{"compound": "Rh2IrTe3", "space_group": "P63/mmc", "system": "(10-12) surface", "method": "r2SCAN+rVV10", "vacuum work function [eV]": 4.74}